Simulation summary

HSE06 on r2SCAN geometries predicts that an O atom (neighbours Zn at 1.92 Å (which has 4 O), Zn at 2.00 Å (4 O), Zn at 2.16 Å (4 O), In at 2.16 Å (5 O); 2.33 Å from the defect) at an O vacancy holding one H (charge +1; as H on metal; the missing O was bonded to 3 In and 1 Zn; nearest metals In at 2.0 Å, Zn at 2.3 Å, In at 2.4 Å, In at 2.5 Å and Zn at 2.8 Å) in amorphous In-Ga-Zn oxide (In:Ga:Zn = 2:1:3) (remark: such values missed their lab check; a learned potential made the glass) has an oxygen-17 quadrupolar coupling C_Q of 1.80 MHz and an asymmetry parameter of the nuclear quadrupole interaction of 0.62.
r2SCAN-D4//ωB97X-D3(BJ) predicts that the product complex of the gas-phase ligand exchange GaF3 + SnCl4 → GaClF2 + SnCl3F (singlet) (remark: not checked against measurements) has an enthalpy relative to the separated reactants at 298 K of -118.1 kJ mol⁻¹.
PBEsol on r2SCAN+rVV10 geometries predicts that an MFM capacitor at 0 V (ferroelectric: Pca21 Hf₀.₅Zr₀.₅O₂ (111), both electrodes: Pt (111)) (6 cation planes thick, ordered alloy, fcc Pt strained to fit the film, abrupt single-domain model, polarization counted from cubic fluorite, with 1/2 O removed for each outermost cation at its top interface) (remark: not checked against measurements; an electrode reconstructed; such voltages were far off in lab checks, mostly with the wrong sign) has a built-in voltage V_bi (top minus bottom electron barrier, D = 0) of -0.21 V.
optB86b-vdW on r2SCAN geometries gives vacancy-mediated migration of Au in orthorhombic RhSi (space group Pnma, No. 62) (on Rh's site, paired with a vacancy of Rh, axes b < a < c, rich limits set by the pure elements or spontaneous vacancies, ignoring other compounds) (remark: the same calculation in r2SCAN missed its lab check; an upper bound; diffusion in real samples may be far faster) a diffusion activation energy at the equilibrium vacancy concentration under Rh-rich conditions of 5.36 eV and a diffusion activation energy at the equilibrium vacancy concentration under Si-rich conditions of 3.79 eV.
r2SCAN-D4/SMD//B3LYP-D4 gives aqueous acid hydrolysis (H₃O⁺) of the Si-O bond joining Si(OH)₃ and OSi(CH₃)₃ in a silylated-oxide or low-k-film cluster model (3 further explicit waters, etchant at 1 mol/L, associative path) (remark: this method missed its lab check; probably too high, as the hydronium must stay beside the bond) a Gibbs free energy barrier at 25 °C (largest rise from the reactants or any preceding minimum) of 85.4 kJ mol⁻¹ and a lg(k/s⁻¹) per bond from Eyring theory at 25 °C and c(etchant) = 1 mol/L of -2.2.
r²SCAN predicts that oxygen interstitial near the heterointerface of an amorphous Al₂O₃ film on amorphous In₃GaZn₂O₈ (2.7 Å into the amorphous In3GaZn2O8 from interface 1, bonded to 1 In + 1 O + 1 Zn at charge +1, bonded to 2 Ga + 1 In at charge -2) (remark: one site in one model; shallow levels aren't counted; the defect moves or rebonds away from this site; its depth differs with its charge) has an equilibrium charge state for E_F = E_VBM of a-In₃GaZn₂O₈ of 1 e and a stable charge q with the Fermi energy at the amorphous In₃GaZn₂O₈ conduction-band edge of -2 e.
r²SCAN predicts that a Ga atom (bonded to 4 O; 3.62 Å from the defect) at an O vacancy (charge +2; the missing O was bonded to 2 Ga and 1 Zn; nearest metals Ga at 1.7 Å, Ga at 2.0 Å, Zn at 2.3 Å, Ga at 2.6 Å and Ga at 2.7 Å) in a-Ga-Zn-O (cation ratio Ga:Zn = 1:1) (remark: such values missed their lab check; a learned potential made the glass) has a ⁷¹Ga quadrupolar coupling constant C_Q of -14.4 MHz and an asymmetry parameter of the nuclear quadrupole interaction of 0.34.
PBEsol gives the band of the in-plane vibration of H bonded to three Rh (the higher in wavenumber of 2 such; 5 modes per cell) at the reacting site before the step SiH3* → SiH2* + H* (earlier: SiH4 dissociates at its bond to H) on bare Rh(111) (1.0 nm² cell) (remark: such values missed their lab check in r2SCAN+rVV10; two H had left the Si atom beforehand, which the equation doesn't show) an intensity-weighted average harmonic wavenumber of 779 cm^-1.
HISS predicts that substitutional N on the O site in amorphous In-Ga-O (In:Ga = 1:5) (remark: a learned potential made the glass; not checked against measurements, and a related check on crystals missed) has a std. dev. of the charge-state transition level ε(+1/-1) over sites of 0.37 eV and a standard deviation of ε(+1/-1) − E_VBM across sites of 0.32 eV.
r²SCAN gives an O atom (bonded to 3 In and 1 Zn; 3.46 Å from the defect) at interstitial H (charge -1; as H on metal; nearest metals In at 1.9 Å, In at 2.0 Å, Zn at 2.7 Å, In at 3.2 Å and In at 3.4 Å) in a-In-Zn-O (cation ratio In:Zn = 5:1) (remark: not checked against measurements; a learned potential made the glass; usually not the lowest form at this charge; without the cell's charged background, about 0.2 eV higher per unit of positive charge; with the core hole its sign may differ) an O 1s binding energy shift without final-state effects, relative to the O average in the defect-free film of 0.23 eV and an initial-state chemical shift of the O 1s XPS binding energy from the same atom's defect-free value of -0.16 eV.
r2SCAN on HSE06 geometries predicts that a complex of a Ga dopant on an In site and a Ga dopant on an In site in bixbyite In₂O₃ (charge +1, spin 1/2, on the In site with 6 O at a mean 2.18 Å and the In site with 6 O at a mean 2.19 Å, about C1 symmetry, nucleus: O with 4 In at 2.13 to 2.27 Å, 2.65 Å from the atom with the most spin) has a ¹⁷O quadrupolar coupling constant C_Q of -1.35 MHz and a net spin within the atom's Voronoi cell of 0.110 electrons.
PBEsol predicts that Nb on W's site next to P on Se's site in 2H-WSe2 (space group P63/mmc) (2H polytype, at the measured lattice, charge 0, Cs symmetry, local vibrational mode: the 2nd highest of 3) has a harmonic wavenumber of 355 cm^-1.
r2SCAN+rVV10 predicts that a neutral S atom on Si's site in hydrogen-covered silicon (001)-2×1 surface with its in-plane lattice parameter changed by +1.5% (2.44 nm² cell) (remark: this method missed its lab check; may include the trapping of the dopant's carrier) has a segregation energy from the ninth to the fourth atomic layer (between the dimer rows), negative if favourable of 0.12 eV, a ΔE(9→4) under a dimer row, negative when favorable of -0.03 eV, a ΔE(9→6), negative when favorable of -0.02 eV and a segregation energy, layer 9 → top layer, referenced to ½ H₂ for the H released from that site, negative if favourable of -1.25 eV.
ωB97X-D3(BJ) predicts that gaseous IrH(Me-amd)(CH3O)(CO) (Me-amd: N,N'-dimethylacetamidinate) has a dipole moment of 4.00 D.
r²SCAN predicts that an interstitial Au atom in cubic ordered In₀.₂₅Al₀.₇₅P (space group P-43m, No. 215) (an ordered alloy) (remark: the spin is unsure; a lower state may be missing) has a N_unpaired (q = +1) of 0.0, a N_unpaired (q = 0) of 1, a N_unpaired (q = -1) of 0.0 and a local magnetic moment on the Au atom in charge state 0, within its PAW sphere of 0.00 μB.
HISS predicts that O on N's site with added H near the interface of Al2O3 on GaN(0001) (0.9 Å into the GaN from interface 1, the Ga face, (0001), of GaN against Al2O3) (remark: one site in one model; the same calculation in HSE06 missed its lab check) has an ε(+2/0) − E_VBM, GaN of 3.02 eV.
r2SCAN+rVV10//rev-vdW-DF2 gives Si₂H₆* → SiH₃SiH₂* + H* on Cl-precovered, Si-terminated tetragonal WSi₂(112) (8.0 Cl/nm²) (1.24 nm² cell) (remark: the same calculation in rev-vdW-DF2 missed its lab check on clean surfaces' barriers; the surface itself rearranges; the layer has a lower arrangement that the search missed; the saddle has no imaginary mode on a rigid slab; may include a further rebuilding of the surface) a barrier height from the adsorbed reactant to the transition state of 0.49 eV.
B3LYP-D4/C-PCM predicts that the aqueous cleavage of the Si-N bond of Si(OSiH3)3-NHSiH3 (a cluster model of silicon oxynitride) by water (helped by NH3) (3 further explicit waters, etchant at 1 mol/L, associative path) (remark: this method missed its lab check; ωB97M-V's Si-N barriers are far below those from measured etch rates) has a ΔG at 25 °C from the lower to the upper of the two points defining the ωB97M-V barrier of 68.8 kJ mol⁻¹.
HSE06 ΔSCF predicts that a Si atom (bonded to 4 Si at 2.35 to 2.36 Å; 5.8 Å from the defect's centre; 7.2 Å into the Si from the interface) at interstitial H (charge -1; 7.4 Å into the Si from the interface) in a stack of Al₂O₃/Si(001) interface (remark: atoms' shifts narrowly missed their lab check; one small model of the interface; the frozen core made Si's shifts 12% too large in test molecules) has a Si 2p CLS vs. the same atom with the defect absent of -0.28 eV.
HSE06 on r2SCAN geometries gives an O atom (bonded to 2 In, 1 Ga and 1 Zn; to 2 In and 1 Zn without the defect; 2.67 Å from the defect) at an O vacancy holding one H (charge +1; as H on metal; the missing O was bonded to 1 In and 2 Ga; nearest metals Ga at 1.6 Å, In at 2.5 Å, Ga at 2.8 Å, Ga at 2.8 Å and In at 3.2 Å) in a-In–Ga–Zn–O with cation ratio In:Ga:Zn = 2:3:1 (remark: such values missed their lab check; a learned potential made the glass; includes a lasting rearrangement of the glass) an oxygen-17 quadrupolar coupling C_Q of -2.37 MHz.
rev-vdW-DF2 with HSE06 band edges predicts that S on As's site in Al4Sb3As (space group P-43m) (an ordered alloy, with the pure elements as reservoirs) (remark: not checked against measurements) has a defect formation energy at mid-gap of -0.28 eV and a q minimizing the formation energy E_f(q) at E_F = E_g/2 above the VBM of 1 e.
B2GP-PLYP-D3(BJ)//ωB97X-D3(BJ) gives the gas-phase dissociative electron attachment e⁻ + Ni(allyl)(hfac) → Ni(allyl) + hfac⁻ (hfac: hexafluoroacetylacetonato) (remark: not checked against measurements) a thermodynamic threshold energy at 0 K of 0.93 eV.
r2SCAN+rVV10 gives CO on OH/H-terminated GaN(10-10), one OH per top Ga and one H per top N (coverage 1.01 per nm², intact) (remark: at best metastable, as a reacted form is lower in r2SCAN+rVV10) a shortest non-bonded adsorbate C to surface H distance of 2.62 Å and a largest-magnitude change in C-O bond length on adsorption (signed) of 0.000 Å.
HSE06 gives a Ge dopant on a Bi site in rhombohedral Bi₂Te₃ (space group R-3m, No. 166) (with the pure elements as reservoirs) (remark: not checked against measurements) a defect formation energy at mid-gap of 0.59 eV, a q minimizing the formation energy E_f(q) at E_F = E_g/2 above the VBM of -1 e, a formation energy (charge +1, Fermi level at VBM) of 0.93 eV and a formation energy (charge -1, Fermi level at VBM) of 1.02 eV.
transition-state theory with Eckart tunneling on ωB97M-V//ωB97X-D3(BJ) gives the gas-phase conversion of RuH(O)F₃ to RuH₂(O)F₂ via protonolysis by H₂ with release of HF (remark: this method missed its lab check on rates; a species has a lower, rearranged form) a common logarithm of the high-pressure limiting rate coefficient in cm³ molecule⁻¹ s⁻¹ at 100 °C of -27.2, a common logarithm of the high-pressure limiting rate coefficient in cm³ molecule⁻¹ s⁻¹ at 200 °C of -24.0, a common logarithm of the high-pressure limiting rate coefficient in cm³ molecule⁻¹ s⁻¹ at 300 °C of -21.9 and a common logarithm of the high-pressure limiting rate coefficient in cm³ molecule⁻¹ s⁻¹ at 400 °C of -20.4.
r2SCAN+rVV10 gives 6-atom Sb cluster on the Pt(111) surface (lowest form found, unreacted with the surface) (remark: this method missed its lab check; a larger cell may hold a lower, longer shape; the program warned about an electronic state) a cluster binding energy per atom vs. separated adatoms on the surface (positive = bound) of -0.55 eV, an E_(N−1) + E_1 − E_N (adsorbed clusters and isolated adatom) of -0.89 eV, a binding energy per atom relative to free atoms (positive = bound) of 4.49 eV, a reaction energy for dissociation into adsorbed fragments of 4 and 2 atoms of -1.06 eV and a reaction energy for dissociation into adsorbed fragments of 3 and 3 atoms of -1.32 eV.
r2SCAN+rVV10//rev-vdW-DF2 predicts that the reaction Ru(acac)3(g) + 15/2 O2(g) → Ru(s) + 6 CO2(g) + 9 CO(g) + 21/2 H2(g) (acac: acetylacetonate) (remark: this method missed its lab check, putting depositions too far uphill) has a reaction energy without zero-point or thermal corrections of -14.60 eV, a ΔG_rxn (200 °C, each gas at 1 bar) of -28.14 eV, a ΔG_rxn (300 °C, each gas at 1 bar) of -30.45 eV and a ΔG_rxn (400 °C, each gas at 1 bar) of -32.78 eV.
PBEsol predicts that Ga,P-codoped polar orthorhombic Hf₀.₅Zr₀.₅O₂ (Pca2₁) with 6.25% Ga and 6.25% P on the cation sites (stress-free, one quasi-random Hf14Zr14Ga2P2O64 cell, single domain, axis 1 the long one and 3 along the polarization as counted from fluorite) (remark: not checked against measurements) has an e31 of -1.35 C m⁻², an e32 of -1.36 C m⁻², an e15 of -0.12 C m⁻² and an e24 of 0.71 C m⁻².
LC-ωPBE-D3(BJ)/SMD//B3LYP-D4 gives the Si–N bond-breaking reaction between HF and Si(OH)₃-NH₂ (silicon nitride in the cluster approximation) under aqueous conditions (no further explicit waters, etchant at 1 mol/L, associative path) (remark: this method missed its lab check; ωB97M-V's Si-N barriers are far below those from measured etch rates) a Gibbs free energy barrier at 25 °C (largest rise from the reactants or any preceding minimum) of 26.2 kJ mol⁻¹ and a lg(k/s⁻¹) per bond from Eyring theory at 25 °C and c(etchant) = 1 mol/L of 8.2.
r2SCAN ΔSCF gives a Zn atom (neighbours O at 1.93, 2.11, 2.14 and 2.48 Å; H at 1.64 Å; nearest metal Ga at 2.82 Å; 1.64 Å from the defect) at an O vacancy holding two H (charge 0; as two H on metals; the missing O was bonded to 3 In and 1 Zn; nearest metals Zn at 2.3 Å, In at 2.3 Å, In at 2.4 Å, In at 2.5 Å and In at 3.0 Å) in a-In–Ga–Zn–O with cation ratio In:Ga:Zn = 1:3:6 (remark: not checked against measurements; a learned potential made the glass) a ΔE_B(Zn 2p) with respect to the pristine-film Zn average of 0.33 eV.
DD-r2SCAN gives N on O's site next to interstitial H in wurtzite ZnO (space group P63mc) (net spin 1 μB at charge +1 and 0 μB at charge 0, in a metastable form at charge 0) a trap level E_t − E_v (+/0) of 0.98 eV and a trap depth E_c − E_t (+/0) of 2.37 eV.
RPBE//r2SCAN+rVV10 gives the reaction O-H* + AlBr3 → O-AlBr2* + HBr (first ligand exchange) on α-cristobalite SiO₂(101) surface with 4.9 single silanol groups/nm² (1.63 nm² cell) (remark: not checked against measurements) a pre-reaction adsorption energy (negative = energetically favorable) of -0.74 eV, an E(separated products) − E(separated reactants) of -0.50 eV, a reaction energy ΔE_r before product desorption, referenced to the separated reactants of -0.44 eV and a desorption energy E_des of the gaseous product of -0.06 eV.